Computed values

amorphous InGaZnO4, In atom (bonded to 5 O; to 6 O without the defect; 2.87 Å from the defect) at an O vacancy (charge +2; the missing O was bonded to 3 In and 1 Ga; nearest metals In at 2.2 Å, Ga at 2.2 Å, In at 2.4 Å, In at 2.9 Å and Zn at 3.5 Å) by HSE06 on r2SCAN geometries (remark: such values missed their lab check, which had only other elements; a learned potential made the glass) => ¹¹⁵In NMR quadrupolar coupling parameter C_Q 223 MHz